Computed values

According to G0W0@ωB97X-D3(BJ)//ωB97X-D3(BJ), gaseous In(CF3) (name: (trifluoromethyl)indium) has a binding energy of occupied level 1 (counted from the highest, with levels of like energy grouped) of 8.8 eV.